Simulation summary

Task: estimate the optB88-vdW on rev-vdW-DF2 geometries result for an ordered monolayer of the alcohol C18H38O (R-OH → RO* + ½ H2, R = octadecyl) on clean cobalt (0001) surface (coverage 4.76 molecules nm⁻², 1 per surface cell) (remark: not checked against measurements; uncertain by about 0.2 μB).
Answer: Δμ_spin of the ferromagnetic slab (coated − uncoated) 0.1 μB per molecule

Q: What does rev-vdW-DF2 give for an ordered monolayer of C6H6O (R-OH → RO* + ½ H2, R = phenyl) on clean nickel (111) surface (coverage 3.85 molecules nm⁻², 2 per surface cell) (remark: not checked against measurements; uncertain by about 0.2 μB; a ring has leant over, and binds through its carbons)?
A: The Δμ_spin of the ferromagnetic slab (coated − uncoated) is -0.6 μB per molecule.